Simulation summary

Within SCAN, PbMg2ZnSe4 in Pm (on the lattice of PbCd2ZnSe4) is found to have a calculated smallest valence-to-conduction band gap at the same k-point of 1.881 eV.